Calculated properties

formula  symmetry  system  functional  remark  result  observed
HfTa2NbC4  C2/m  neutral Nb-on-Ta antisite, 32-atom cell  r2SCAN  -  density of states within about 0.4 eV of the Fermi level 0.291 states/eV per atom  -
Au2CuPt3  -  (100) slab, around 9 Å in thickness, indices relative to the ordered structure's axes, outermost Au exchanged for Ni  PBEsol  -  spin polarisation near the Fermi level -49.75 %; largest spin moment on one atom 0.913 μB  -
FeB-type TiSi  Pnma  -  PBE  doubtful: it includes the strain energy of another functional's geometry  energy of formation -0.77 eV per atom  formation enthalpy -39.2 kcal/mol (298 K)
3R-tungsten disulphide  R3m, no. 160  2D form, 2-layer slab  HSE03  doubtful  electron affinity 3.74 eV  -